- trigonal Ti<sub>7</sub>Mg<sub>14</sub>O<sub>12</sub>N<sub>9</sub> in P3m1, trigonal: r²SCAN lowest plasma energy E<sub>p</sub> over electric-field directions 0.00 eV, median-to-maximum ratio of the plasma frequencies along the three principal axes 1, integrated solar absorptance A<sub>sol</sub> of an optically flat surface 58 %, visible light transmission (VLT) at 200 nm film thickness 19 %, quasi-static Q<sub>LSPR</sub> (−ε<sub>1</sub>/ε<sub>2</sub>) at 555 nm 0.00, reflectivity R(λ = 555 nm) 7 %
- cubic Y<sub>3</sub>SrTe<sub>4</sub> in Pm-3m, cubic: r²SCAN lowest plasma energy E<sub>p</sub> over electric-field directions 4.86 eV, median-to-maximum ratio of the plasma frequencies along the three principal axes 1, integrated solar absorptance A<sub>sol</sub> of an optically flat surface 50 %, visible light transmission (VLT) at 200 nm film thickness 17 %, quasi-static Q<sub>LSPR</sub> (−ε<sub>1</sub>/ε<sub>2</sub>) at 555 nm 0.00, reflectivity R(λ = 555 nm) 4 %
- K6SrBi in P4/nmm, wavelength: 633, thickness: 10: r²SCAN lowest plasma energy E<sub>p</sub> over electric-field directions 0.54 eV, median-to-maximum ratio of the plasma frequencies along the three principal axes 1, spectral width of the transparent region above the lowest plasmon frequency 0.00 eV, reflectivity R(λ = 633 nm) 21 %, quasi-static Q<sub>LSPR</sub> (−ε<sub>1</sub>/ε<sub>2</sub>) at 633 nm 0.15, lightness L* 44
- Sr4NiIn in P-1, wavelength: 633, thickness: 10: r²SCAN lowest plasma energy E<sub>p</sub> over electric-field directions 0.95 eV, median-to-maximum ratio of the plasma frequencies along the three principal axes 0.88, reflectivity R(λ = 633 nm) 54 %, quasi-static Q<sub>LSPR</sub> (−ε<sub>1</sub>/ε<sub>2</sub>) at 633 nm 0.28, lightness L* 78, color coordinate a* 0.00